DFT results

[r2SCAN] CaGa₆Y₂ (P6/mmm): spectral bandwidth of optical hyperbolicity = 0.00 eV, chroma = 11, CIE 1976 lightness (L*) = 74, colour coordinate a* = 6, b* (yellowness/blueness) = 9, lowest of the three principal plasma energies = 3.82 eV
[r2SCAN] HgSnSr (P6₃mc): spectral bandwidth of optical hyperbolicity = 0.00 eV, chroma = 5, CIE 1976 lightness (L*) = 85, colour coordinate a* = -2, b* (yellowness/blueness) = 5, lowest of the three principal plasma energies = 1.16 eV
[r2SCAN] CoCuZr₂ (Fm3̄m): spectral bandwidth of optical hyperbolicity = 0.00 eV, chroma = 5, CIE 1976 lightness (L*) = 73, colour coordinate a* = 3, b* (yellowness/blueness) = 4, lowest of the three principal plasma energies = 4.64 eV
[r2SCAN] Lu2SnC (P63/mmc): spectral bandwidth of optical hyperbolicity = 0.60 eV, chroma = 6, CIE 1976 lightness (L*) = 78, colour coordinate a* = 1, b* (yellowness/blueness) = 6, lowest of the three principal plasma energies = 1.46 eV
[r2SCAN] CaZnIn (P63/mmc): spectral bandwidth of optical hyperbolicity = 0.10 eV, chroma = 12, CIE 1976 lightness (L*) = 82, colour coordinate a* = 1, b* (yellowness/blueness) = 12, lowest of the three principal plasma energies = 4.28 eV
[r2SCAN] LaPdSi3 (I4mm): spectral bandwidth of optical hyperbolicity = 0.00 eV, chroma = 1, CIE 1976 lightness (L*) = 79, colour coordinate a* = 0.00, b* (yellowness/blueness) = 1, lowest of the three principal plasma energies = 2.71 eV
[r2SCAN] Mg2Au2Al (I4mm): spectral bandwidth of optical hyperbolicity = 0.00 eV, chroma = 2, CIE 1976 lightness (L*) = 90, colour coordinate a* = 2, b* (yellowness/blueness) = -1, lowest of the three principal plasma energies = 5.68 eV
[r2SCAN] Cu₂Sn₂Y (P4/nmm): spectral bandwidth of optical hyperbolicity = 0.00 eV, chroma = 3, CIE 1976 lightness (L*) = 80, colour coordinate a* = -3, b* (yellowness/blueness) = 1, lowest of the three principal plasma energies = 4.09 eV
[r2SCAN+rVV10] ZrCuSiP (P4/nmm): spectral bandwidth of optical hyperbolicity = 0.00 eV, chroma = 4, CIE 1976 lightness (L*) = 75, colour coordinate a* = -1, b* (yellowness/blueness) = 3, lowest of the three principal plasma energies = 2.22 eV
[r2SCAN] BePtSi (Pnma): spectral bandwidth of optical hyperbolicity = 0.00 eV, chroma = 3, CIE 1976 lightness (L*) = 70, colour coordinate a* = -3, b* (yellowness/blueness) = 2, lowest of the three principal plasma energies = 4.26 eV
[r2SCAN] Hg₂Sr (P6/mmm): spectral bandwidth of optical hyperbolicity = 0.00 eV, chroma = 12, CIE 1976 lightness (L*) = 80, colour coordinate a* = 6, b* (yellowness/blueness) = 11, lowest of the three principal plasma energies = 4.47 eV
[r2SCAN+rVV10] Nb₃PdV₄ (Im3̄m): spectral bandwidth of optical hyperbolicity = 0.00 eV, chroma = 6, CIE 1976 lightness (L*) = 82, colour coordinate a* = 2, b* (yellowness/blueness) = 5, lowest of the three principal plasma energies = 4.23 eV
[r2SCAN+rVV10] BiSnTe (P3m1): spectral bandwidth of optical hyperbolicity = 0.00 eV, chroma = 3, CIE 1976 lightness (L*) = 96, colour coordinate a* = 1, b* (yellowness/blueness) = 3, lowest of the three principal plasma energies = 8.43 eV
[r2SCAN] Ba5Nb8O18 (P4/mmm): spectral bandwidth of optical hyperbolicity = 0.00 eV, chroma = 11, CIE 1976 lightness (L*) = 52, colour coordinate a* = 0.00, b* (yellowness/blueness) = 11, lowest of the three principal plasma energies = 1.39 eV
[r2SCAN] CoCu₄Li₃O₈ (C2/m): spectral bandwidth of optical hyperbolicity = 0.00 eV, chroma = 10, CIE 1976 lightness (L*) = 63, colour coordinate a* = -2, b* (yellowness/blueness) = 9, lowest of the three principal plasma energies = 1.02 eV
[r2SCAN] B₂Ir₃Sc (P6/mmm): spectral bandwidth of optical hyperbolicity = 0.00 eV, chroma = 1, CIE 1976 lightness (L*) = 73, colour coordinate a* = 0.00, b* (yellowness/blueness) = -1, lowest of the three principal plasma energies = 3.71 eV
[r2SCAN+rVV10] Cd₂Li₂Sr (I4/mmm): spectral bandwidth of optical hyperbolicity = 0.00 eV, chroma = 14, CIE 1976 lightness (L*) = 89, colour coordinate a* = 1, b* (yellowness/blueness) = 14, lowest of the three principal plasma energies = 5.35 eV
[r2SCAN+rVV10] Ca2NiIrN2 (P42/mnm): spectral bandwidth of optical hyperbolicity = 0.22 eV, chroma = 7, CIE 1976 lightness (L*) = 71, colour coordinate a* = 1, b* (yellowness/blueness) = 7, lowest of the three principal plasma energies = 1.67 eV
[r2SCAN] BPd₆Sr₂ (Fm3̄m): spectral bandwidth of optical hyperbolicity = 0.00 eV, chroma = 7, CIE 1976 lightness (L*) = 75, colour coordinate a* = 0.00, b* (yellowness/blueness) = 7, lowest of the three principal plasma energies = 3.99 eV
[r2SCAN+rVV10] MgZrRu2 (Fm-3m): spectral bandwidth of optical hyperbolicity = 0.00 eV, chroma = 10, CIE 1976 lightness (L*) = 67, colour coordinate a* = 7, b* (yellowness/blueness) = -7, lowest of the three principal plasma energies = 5.17 eV
[r2SCAN+rVV10] AsBaBiCd (I4/mmm): spectral bandwidth of optical hyperbolicity = 1.25 eV, chroma = 10, CIE 1976 lightness (L*) = 61, colour coordinate a* = 2, b* (yellowness/blueness) = -10, lowest of the three principal plasma energies = 0.43 eV
[r2SCAN] BaHg₂Na₃ (P6/mmm): spectral bandwidth of optical hyperbolicity = 0.00 eV, chroma = 3, CIE 1976 lightness (L*) = 86, colour coordinate a* = 0.00, b* (yellowness/blueness) = -3, lowest of the three principal plasma energies = 3.81 eV
[r2SCAN+rVV10] CaPTl (P4/nmm): spectral bandwidth of optical hyperbolicity = 0.00 eV, chroma = 3, CIE 1976 lightness (L*) = 64, colour coordinate a* = 0.00, b* (yellowness/blueness) = -3, lowest of the three principal plasma energies = 2.39 eV
[r2SCAN] In₂LiSb (P4/mmm): spectral bandwidth of optical hyperbolicity = 0.00 eV, chroma = 2, CIE 1976 lightness (L*) = 87, colour coordinate a* = 2, b* (yellowness/blueness) = 0.00, lowest of the three principal plasma energies = 7.24 eV